Task: estimate the r2SCAN+U result for Ni$_3$Fe$_4$(PO$_4$)$_6$ (P-1).
Answer: highest spin moment in any atom-centred sphere 3.96 Bohr magnetons

Task: estimate the DFT (r2SCAN) result for Co6Ga5Ge (Cmmm).
Answer: highest spin moment in any atom-centred sphere 0.82 Bohr magnetons

Q: What does r2SCAN+U give for SrMg$_{14}$MnO$_{16}$ (Pmmm)?
A: The highest spin moment in any atom-centred sphere is 4.02 Bohr magnetons.

Task: estimate the DFT (r2SCAN) result for Fr$_2$TcF$_6$ (P-3m1).
Answer: highest spin moment in any atom-centred sphere 1.73 Bohr magnetons